Calculated properties

- MnSbS3 (C2/m): r2SCAN+rVV10 energy of formation -0.42 eV/atom
- AcAu2Cd4 (I4/mmm): r²SCAN density 11.28 g/cm³, energy above competing phases 190 meV/atom, cohesive energy 2.38 eV/atom, states at Fermi level 0.31 per eV per atom
- Ag2 Cd1 Ge1 Se1 Te3 (P1, no. 1): r2SCAN+rVV10 bulk modulus 42 GPa
- silver thioarsenate (P-43m, no. 215): r²SCAN energy of formation -0.11 eV/atom
- Fe2 O6 W1 (P4₂/mnm, no. 136), ion: H, by: interstitial, directions: 3: r2SCAN+U (on a learned potential's structures, which DFT didn't relax again where its forces were small, with any size correction from that potential's own relaxations) migration barrier for interstitial H in all three directions 1.042 eV
- Be3 C1 Nb3 (Fd-3m, no. 227): r²SCAN shear modulus 124 GPa, Young's modulus 290 GPa
- Li2 Rh1 Sr1 (Pmmn, no. 59): r²SCAN energy of formation -0.11 eV/atom
- Hg3ZnS4 (P-43m), Br on S's site: the study of a defect (r2SCAN+rVV10, against HSE06's band edges) defect's formation energy in mid-gap, under the growth that favours it -0.16 eV